Calculated properties

Formula & Symmetry & Case & Functional & Remark & Result \\
\hline
gaseous AsH2(NH2) & - & name: aminoarsine & binary-encounter-Bethe (BEB) theory on G0W0 levels//ωB97X-D3(BJ) & not checked against measurements & electron energy at the ionization cross section maximum 65 eV \\
monoclinic HfO2 & P21/c & Si on Hf's site next to Ta on Hf's site, charge 0, spin 1/2, about C1 symmetry, nucleus: O with 1 Si at 1.70 Å and 2 Hf at 2.13 Å, 1.7 Å from the atom with the most spin & DD-PBE0 on HSE06 geometries & - & isotropic hyperfine parameter a for ¹⁷O -28.4 MHz; ¹⁷O anisotropic hfi parameter (A∥ − a)/2 -7.43 MHz; ¹⁷O C$_{Q}$ 2.54 MHz; spin density integrated over the atom's Voronoi cell 0.043 electrons \\
(2×1)-reconstructed Ge(100) with SH/H-capped dimers (one of each per dimer), every SH on the same side of the row & - & etch step (*Ge)2(*GeH)Ge(SH) + HF(g) + HF(g) → (*Ge)2GeF(SH) + *GeH2 + HF(g) (HF breaking the Ge-Ge dimer bond, with a second HF as the proton's relay), initial-state site: d(Ge–S) = 2.26 Å, d(Ge–Ge) = 2.45, 2.46, 2.50 Å, cell area 1.28 nm² & rev-vdW-DF2//r2SCAN+rVV10 & r2SCAN+rVV10 missed its lab check on barriers; the relay never takes the proton & reaction barrier with respect to the adsorbed reactant 1.50 eV; saddle-point energy relative to the separated reactants 0.61 eV; reverse barrier height referenced to the adsorbed products 1.30 eV \\
gaseous BMe(OMe)2 & - & name: dimethoxy(methyl)borane & G0W0@ωB97X-D3(BJ)//ωB97X-D3(BJ) & - & binding energy of occupied level 1, counted from the highest, with levels of like energy grouped 10.8 eV; binding energy of occupied level 2, counted from the highest, with levels of like energy grouped 11.3 eV; binding energy of occupied level 3, counted from the highest, with levels of like energy grouped 12.0 eV; binding energy of occupied level 4, counted from the highest, with levels of like energy grouped 12.0 eV; binding energy of occupied level 5, counted from the highest, with levels of like energy grouped 13.2 eV; binding energy of occupied level 6, counted from the highest, with levels of like energy grouped 13.9 eV \\